Simulation summary

gaseous GaH2(hmds)⁺, doublet, cation of: (bis(trimethylsilyl)amido)dihydridogallium | ωB97X-D3(BJ) | Ga–H interatomic distance (central atom to ligand): 1.545 Å | interatomic distance d(Ga-N): 1.934 Å | θ(H–Ga–H): 136 deg | ∠H–Ga–N: 112 deg